r²SCAN+rVV10 gives the reaction Ge-Ge + CH3OH → Ge-OCH3 + H-Ge of one molecule with one Ge-Ge bond in glassy GeSe (at one 2.52 Å bond picked for a low transition state and for a low product, with the attacked Ge bonded to 3 Se and 1 Ge, and the leaving Ge to 2 Se and 2 Ge at angles of 96°, 102° and 140° to the bond, with the molecule beside it, before it reacts) (remark: a learned potential made the glass) a distance between the attacked and leaving Ge atoms of 2.56 Å, a distance between the attacked Ge and the O of the molecule of 4.22 Å, a d(O_molecule–H_transferred) of 0.98 Å and a leaving Ge–transferred H separation of 3.76 Å.